Computed values

Al$_2$InScN$_4$ (P3m1, #156), In$_\text{Sc}^{×}$ (site 2 of 2), 48 atoms per supercell, pure elements as reference; rVV10 (remark: doubtful: it includes the strain energy of another functional's geometry); E$_{form}$: 3.80 eV
CdMg$_2$S$_3$ (Fdd2, #43); PET-OMAD-S (machine-learned potential); volume: 23.2 Å^3/atom